When Bi₂PTi₄ (space group I4/mcm, #140) is calculated with r2SCAN meta-GGA, the ΔH_f is -0.6 eV atom⁻¹.

We ran r2SCAN shifted to the HSE06 gap on body-centered cubic Ag₃O₄P and found that its direct absorption coefficient at 589 nm is 0.38 per μm and its ideal solar cell efficiency for a 0.5 μm thick absorber with direct absorption only is 9.0 %.

We ran r2SCAN+U+rVV10 on ordered Cs₀.₅K₀.₅CoBr₄ (space group P1̄, #2) and found that its m_e* along b is 3.2 m_e.

We ran r2SCAN+U on O₈S₂TlV (space group R3̄, #148) and found that its 3p orbital population per S atom (occupied states) is 1.2, its occupied S 3p band center relative to the valence band maximum is -7.50 eV, its 2p orbital population per O atom (occupied states) is 4.9 and its occupied O 2p band center relative to the valence band maximum is -4.23 eV.